Computed values

formula & symmetry & case & functional & result & observed \\
\hline
Li$_{8}$Cd$_{4}$InSn$_{2}$SbTe$_{16}$ & P$\bar{4}$ & - & r2SCAN+rVV10 & theoretical E$_{g}$ 0.53 eV & - \\
Sc$_{6}$Al$_{2}$N (110) surface & Fm$\bar{3}$m & - & r2SCAN & workfunction 3.38 eV & - \\
WO$_{3}$ (tungsten trioxide) & P6$_{3}$ & - & r2SCAN & bulk modulus 50 GPa & WO3 (P21/c): bulk modulus = 27 GPa \\
SrPtO$_{3}$ & Cmcm & - & r2SCAN & average volume per atom 12.5 Å³ per atom & - \\
cubic germanium telluride & - & - & HSE06 & theoretical lowest direct bandgap 0.42 eV; theoretical E$_{gap}$ with SO coupling 0.28 eV & GeTe (R3m): optical gap = 0.8 eV (crystalline, approximate absorption edge, probably Burstein-shifted above the true gap) \\
CdGeN2 & I-42d & (110) surface & r2SCAN+rVV10 & surface energy γ 1.88 J m⁻² & - \\
CsCuSnO$_{3}$ & C2/c & - & HSE06 & theoretical E$_{g}$ 2.17 eV & - \\
TiV$_{9}$O$_{25}$ & P$\bar{1}$ & - & r2SCAN+U & heat of formation -2.30 eV/atom & - \\
Mg$_{5}$Ag$_{9}$ & Pmma & - & r2SCAN & average volume per atom 17.7 Å³ per atom & - \\
RbZnHTe & P21/m & - & r2SCAN+rVV10 & heat of formation -0.60 eV/atom & - \\
NaLa$_{2}$FeO$_{6}$ & P2$_{1}$/c & - & r2SCAN+rVV10 & theoretical E$_{g}$ 1.58 eV & - \\
Tl6WO12 & R-3 & (01-12) surface & r2SCAN & surface energy γ 0.69 J m⁻² & - \\
Cs8Li5Cu3Te8 & P222 & - & HSE06+D3 & theoretical E$_{g}$ 2.17 eV & - \\
Ni2SiO4 & Imma & - & r2SCAN+U & volumetric mass density 5.21 g cm⁻³; energy above the convex hull of competing phases -5 meV per atom & Ni2SiO4 (olivine, Pnma): density = 4.921 g/cm³ (X-ray cell) \\
PaPdGa$_{4}$Sn & I4/mmm & - & r2SCAN & average volume per atom 19.6 Å³ per atom & - \\
BaPt4CdB2 & I-42m & - & r2SCAN & magnetic moment per atom 0.00 μB per atom & - \\